Simulation summary

Formula & Space group & Case & Method & Nearest-neighbor distance of Te at the dislocation core, charge state +1 [angstrom] & Löwdin Q(Te), core site, charge state +1 [e] & Distance from the dislocation core center to the most stable site, q = +1 [angstrom] & Excess Voronoi volume of its most stable site in the clean dislocation core, for charge state +1 [%] \\
\hline
InP (indium(III) phosphide) & F-43m & substitutional Te on the P site at the P-core 90° Shockley partial, Burgers vector 1/6⟨112⟩, line along ⟨110⟩, glide plane (111), core structure: glide set, with the double-period reconstruction, one defect per 16.7 Å of line & r2SCAN meta-GGA & 2.88 & 0.04 & 3.4 & 5.4 \\